Simulation summary

Q: What does DFT (PBE) give for Sc2AlGa3 in R-3m (remark: doubtful: it includes the strain energy of another functional's geometry)?
A: The energy of mixing from ScAl2 and ScGa2 in the Fd-3m structure is -16.84 meV/atom.